{"compound": "InGaAl2O6", "space_group": "Cm", "system": "+0.75% shear strain between [001] and [010]", "method": "MACE-MPA-0 (machine-learned potential)", "ΔE vs. the undeformed cell [meV/atom]": 0.042, "shear stress component [GPa]": 0.161}
{"compound": "CsSrBr3", "space_group": "P1, #1", "method": "DFT (PBE)", "lattice parameter a [Å]": 6.027, "cell parameter along the b axis [Å]": 6.028, "c-axis lattice parameter [Å]": 6.028, "crystallographic density D_x [g/cm^3]": 3.490, "average nearest-neighbor distance [Å]": 3.239}
{"compound": "AlInO3", "space_group": "R3c, #161", "system": "-0.8% (0001) biaxial strain", "method": "DFT (PBEsol)", "electron effective mass [m_e]": 0.29}
{"compound": "AgIn2", "space_group": "R3m, #160", "system": "uniaxially strained by +0.75% along [11-20]", "method": "PET-MAD-S 1.6 (machine-learned potential)", "remark": "doubtful: the cells may differ in a second way, such as a distortion that only some of them made, so their differences needn't come from the stated change", "ΔE vs. the undeformed cell [meV/atom]": -12.58, "applied uniaxial stress (σ > 0 for tension) [GPa]": 0.858}
{"compound": "MoSiC2", "space_group": "R3m, #160", "system": "-1.2% (10-10) biaxial strain", "method": "PET-MAD-S 1.6 (machine-learned potential)", "cell volume per atom [Å³ per atom]": 11.3}
{"compound": "GeZrO4", "space_group": "Pmmn, #59", "method": "WC", "direction-averaged hole mass m_h (harmonic mean) [m_e]": 1.456}
{"compound": "Sc2Ge2Te5", "space_group": "P-3m1, #164", "system": "at 8 gigapascals", "method": "rev-vdW-DF2", "change in cell volume [%]": -13.35}
{"compound": "Eu2Ni3Al5", "space_group": "Ibam, #72", "method": "PBE+U", "cell volume per atom [Å³ per atom]": 18.0}
{"compound": "B2 NiAl", "system": "-0.8% (111) biaxial strain", "method": "DFT-LDA", "calculated E_gap [eV]": 0.00, "experimental value": "unstrained NiAl (CsCl structure, Pm-3m): band gap = 0 eV (metallic, no gap)"}
{"compound": "FeTi2S2Se2", "space_group": "C2/m, #12", "system": "at 10 gigapascals", "method": "PET-OMat-S (machine-learned potential)", "cell volume per atom [Å³ per atom]": 15.1}
{"compound": "RuIr", "space_group": "P-6m2, #187", "method": "PET-OMat-S (machine-learned potential)", "E_f [eV atom⁻¹]": -0.03}
{"compound": "In4TeSeS2", "space_group": "P3m1, #156", "method": "DFT-LDA", "cell volume per atom [Å³ per atom]": 27.6}
{"compound": "SrCaRu2O6", "space_group": "I-42m, #121", "system": "+3% (001) biaxial strain", "method": "SevenNet-l3i5 (machine-learned potential)", "ΔE vs. the undeformed cell [meV/atom]": 13.63, "avg. in-plane stress (+ = tension) [GPa]": 5.706}
{"compound": "CdZnSSe", "space_group": "P3m1", "system": "+3.38% shear strain between [0001] and [11-20]", "method": "PBE+D3(BJ)", "ΔE vs. the undeformed cell [meV/atom]": 1.350, "shear stress component [GPa]": 0.509}
{"compound": "Sc2InGaO6", "space_group": "R3, #146", "method": "DFT (PBE)", "remark": "doubtful", "direction-averaged hole mass m_h (harmonic mean) [m_e]": 1.978}
{"compound": "WMoS4", "space_group": "P-6m2, #187", "system": "uniaxially strained by +0.5% along [0001]", "method": "GFN1-xTB (tight binding)", "remark": "doubtful: it relaxed to a cell whose proportions differ from the given one's by over 8%", "ΔE vs. the undeformed cell [meV/atom]": 0.107, "applied uniaxial stress (σ > 0 for tension) [GPa]": 0.407}